Simulation summary

r2SCAN on HSE06 geometries predicts that the C interstitial in β-Si3N4 [P6_3/m, #176] (charge 0, spin 1, about Cs symmetry, nucleus: N with 1 C at 1.40 Å, part of the defect and with the most spin) (remark: in a test radical the isotropic part was over 25% off the all-electron value) has an isotropic ¹⁴N hyperfine coupling a of 39.2 MHz and an axial ¹⁴N hyperfine coupling b (A∥ = a + 2b) of -20.4 MHz.